Calculated properties

harmonic transition-state theory on optB88-vdW//rev-vdW-DF2 predicts that the reaction Al(CH3CH(CH2)CH3)3* → Al(CH3CH(CH2)CH3)2* + CH3CH(CH2)CH3* on Al-terminated RuAl(100) precovered with 6.2 CO per nm² (1.61 nm² cell) (remark: the same calculation in rev-vdW-DF2 missed its lab check on clean surfaces' barriers; the layer rearranges into a higher form than its reference, and a lower one may exist; an adsorbed state may be short-lived; the barrier may be far too high, as the path may not begin at the reactant's lowest pose; only an estimate, as no saddle converged; may be too fast, as any rise to the separated fragments isn't counted) has a log10 kf(200 °C) in s⁻¹ of -1.4, a log10 kf(300 °C) in s⁻¹ of 1.1 and a log10 kf(400 °C) in s⁻¹ of 2.9. harmonic transition-state theory on r2SCAN+rVV10//rev-vdW-DF2 gives the reaction Ni(dmap)2* → Ni(CH3N(CH3)CH2C(CH3)O)(dmap)* + H* on Ni/Si-terminated NiSi(010) (axes b < a < c) (dmap: 1-dimethylamino-2-propoxide) (remark: the same calculation in rev-vdW-DF2 missed its lab check on barriers; a much lower path may exist) a log10 kf(200 °C) in s⁻¹ of -0.9, a log10 kf(300 °C) in s⁻¹ of 1.6, a log10 kf(400 °C) in s⁻¹ of 3.4, a log10 of the backward rate constant in site⁻¹ s⁻¹ at 300 °C and unit coverages of -1.9 and a log10 of the reactive sticking coefficient at 300 °C of 0.0. harmonic transition-state theory on r2SCAN+rVV10//rev-vdW-DF2 gives the reaction Ru(C2H5)Cp(CO)2* → RuCp(CO)2* + C2H5* on Ru(10-15) precovered with 11.8 H per nm² (1.69 nm² cell) (remark: the same calculation in rev-vdW-DF2 missed its lab check on clean surfaces' barriers; may be too fast, as any rise to the separated fragments isn't counted) a log10 kf(200 °C) in s⁻¹ of 7.6, a log10 kf(300 °C) in s⁻¹ of 8.4, a log10 kf(400 °C) in s⁻¹ of 9.0 and a base-10 logarithm of the reaction probability per incident gas molecule at 300 °C, if not blocked by the layer of 0.0. harmonic transition-state theory on RPBE//rev-vdW-DF2 gives the transfer of one hydrogen atom from H₂O₂* to the surface, leaving OOH*, on Ir(111) initially covered with 1.9 Cp rings/nm² (1.61 nm² cell) (remark: the layer has a lower arrangement that the search missed; the reactant is unbound in this method, so this means little) a log10 kf(200 °C) in s⁻¹ of 10.1, a log10 kf(300 °C) in s⁻¹ of 10.5 and a log10 kf(400 °C) in s⁻¹ of 10.8. harmonic transition-state theory on optB88-vdW//rev-vdW-DF2 gives the reaction Co(tmeda)Cl2* → Co(CH3N(CH3)CH2CHN(CH3)CH3)Cl2* + H* on Si-terminated CoSi2(111) precovered with 6.1 Co per nm² (1.49 nm² cell, tmeda: tetramethylethylenediamine) (remark: the same calculation in rev-vdW-DF2 missed its lab check on clean surfaces' barriers; an adsorbed state may be short-lived; the barrier may be too high, as the path starts above the reactants' lowest state; may be too fast, as any rise to the separated fragments isn't counted) a log10 kf(200 °C) in s⁻¹ of -1.4, a log10 kf(300 °C) in s⁻¹ of 0.9 and a log10 kf(400 °C) in s⁻¹ of 2.5. harmonic transition-state theory on RPBE//rev-vdW-DF2 gives the reaction MoH2(EtCp)2* → MoH2(cyclo[C(CHCH3)CHCHCHCH])(EtCp)* + H* on Mo(110) (remark: an adsorbate's ring lies on the surface, and has nearly left its metal; it probably has a faster way to split) a log10 kf(200 °C) in s⁻¹ of 8.8, a log10 kf(300 °C) in s⁻¹ of 9.5, a log10 kf(400 °C) in s⁻¹ of 10.0 and a log10 of the backward rate constant in site⁻¹ s⁻¹ at 300 °C and unit coverages of 6.8. harmonic transition-state theory on optB88-vdW//rev-vdW-DF2 predicts that the elementary step Rh(cyclo[C(CHCH₃)CHCHCHCH])(ads) → Rh(ads) + cyclo[C(CHCH₃)CHCHCHCH](ads) on the Rh(211) surface (remark: the same calculation in rev-vdW-DF2 missed its lab check on barriers; an adsorbate's ring lies on the surface, and has nearly left its metal; close to its periodic image, so may depend on the cell's size) has a log10 kf(200 °C) in s⁻¹ of 8.3, a log10 kf(300 °C) in s⁻¹ of 9.1 and a log10 kf(400 °C) in s⁻¹ of 9.7. harmonic transition-state theory on RPBE//rev-vdW-DF2 predicts that the surface reaction cyclo[CH(SiH₂)CHCHCHCH](ads) → Cp(ads) + SiH₂(ads) on Si-terminated HfSi(210) (b < c < a setting) has a log10 kf(200 °C) in s⁻¹ of 13.0, a log10 kf(300 °C) in s⁻¹ of 13.1, a log10 kf(400 °C) in s⁻¹ of 13.1 and a log10 of the backward rate constant in site⁻¹ s⁻¹ at 300 °C and unit coverages of 3.8.